hexagonal Zr₄AuGaN₂ (P6̄m2) was studied in r2SCAN meta-GGA, where its main component V_zz of the EFG tensor at Ga equals -16.5 ×10²¹ V/m², its EFG asymmetry parameter η at the Ga site equals 0.00, its absolute value of eQV_zz/h at the gallium nucleus equals 68.1 MHz, its highest zero-field quadrupole resonance frequency of the Ga nuclei equals 34.0 MHz, its main component V_zz of the EFG tensor at N equals -0.44 ×10²¹ V/m² and its EFG asymmetry parameter η at the N site equals 0.00.
Within r2SCAN meta-GGA, tetragonal YGa₂Si (P4/mmm) is found to have a real part of the relative permittivity at 633 nm of -12 and an ε″(633 nm) of 26.
Within HSE06 hybrid DFT, KCe2Br8 (P-1) is found to have a calculated band gap of 0.00 eV.
Within r2SCAN meta-GGA, Ca2Co2RhIr2B4 (Fmmm) is found to have a plasma energy ħω_p of 3.11 eV, an rms band velocity at the Fermi level of 3.35 ×10⁵ m/s, a product of electrical resistivity ρ and carrier mean free path λ of 18.5 ×10⁻¹⁶ Ω m², a smallest principal plasma frequency of 2.94 eV, a maximum plasma frequency of 3.26 eV and a figure of merit ρλ along the optimal transport axis of 16.3 ×10⁻¹⁶ Ω m².